Simulation summary

The band of the antisymmetric deformation of CH3 bonded to O (4 modes per cell) at the reacting site after the step O-Hf(OMe)3* → O-HfH(OMe)2* + H2C=O (earlier: Hf(OMe)4 monomer binds at O-H and loses OMe as MeOH) on (101)-oriented alpha-cristobalite SiO2 with 4.9 Q3 Si-OH surface sites per nm² (supercell cross-section 1.6 nm²) was studied in DFT (PBEsol) (remark: such values missed their lab check in r2SCAN+rVV10; another conformer than in r2SCAN+rVV10; the product may have lower forms), where its mean harmonic wavenumber weighted by IR intensity equals 1424 cm-1.